| Formula | Symmetry | System | Functional | Remark | Result |
|---|---|---|---|---|---|
| Ca₂Ti₂S₅O | No. 42 | - | BEEF-vdW | doubtful: it includes the strain energy of another functional's geometry | energy relative to the composition-weighted average of CaTiO₃ and CaTiS₃ in their I4/mcm forms 45.65 meV atom⁻¹ |
| ordered HfS₁.₂Se₀.₄Te₀.₄ | No. 8 | neutral vacancy on the S sublattice (site 3 of 6), pure-element reservoirs, 30-atom supercell | HSE06+D3(BJ) | doubtful: it includes the strain energy of another functional's geometry | energy of formation 4.85 eV |
| ordered Rb₀.₈K₀.₂F | No. 139 | (100) face, 5.9 Å thin film | HISS+SOC | doubtful: it includes the strain energy of another functional's geometry | surface energy σ 0.38 J/m² |
| MgYSn2 | P4/mmm | - | HSE06 | - | average DOS within approximately ±0.4 eV of the Fermi level 0.435 states/eV per atom |
| Hf₅TiNbN₇ | No. 160 | - | PET-MAD-S 1.6 (machine-learned potential) | - | C44 176.8 GPa; νH 0.269 |
| Ti₇Co₃ | No. 186 | - | r²SCAN | - | average DOS within approximately ±0.4 eV of the Fermi level 1.155 states/eV per atom |
| KInI₃ | No. 146 | - | PBEsol | - | cell volume per atom 42.7 Å3/atom |
| V2WB6 | P6/mmm | - | PBEsol | - | C44 203.6 GPa; νH 0.224; polycrystalline P-wave velocity 8.646 km/s; polycrystalline transverse sound velocity 5.159 km/s; θD from elastic constants 847.5 K |
| ordered LiBa₀.₅Sr₀.₅Bi | No. 164 | (11-20) face, 9.9 Å thin film | HSE06 | - | surface energy σ 0.56 J/m² |
| Ta₂W | No. 139 | (001) face, 4.9 Å thin film | WC | doubtful: it includes the strain energy of another functional's geometry | surface energy σ 2.94 J/m² |
| Ta₃Ti₂VC₆ | No. 2 | neutral interstitial N atom, pure-element reservoirs, 24-atom supercell | PBEsol | - | energy of formation 4.07 eV |
| YbCuSb | No. 194 | neutral vacancy on the Yb sublattice, pure-element reservoirs, 24-atom supercell | HSE06 | doubtful: it includes the strain energy of another functional's geometry | energy of formation 3.38 eV |